Computed values

Crystal & Symmetry & Case & Functional & Binding energy of the complex (Ga$_{Zn}^{+1}$ + W$_{In}^{+2}$ ⇌ (Ga$_{Zn}$–W$_{In}$)$^{+3}$, > 0 is attractive) [eV] & Binding energy of the complex (Ga$_{Zn}^{+1}$ + W$_{In}^{+1}$ ⇌ (Ga$_{Zn}$–W$_{In}$)$^{+2}$, > 0 is attractive) [eV] \\
\hline
IGZO & P2/m & Ga$_{Zn}$–W$_{In}$, an ordered alloy & PBE0 & -0.61 & -0.35 \\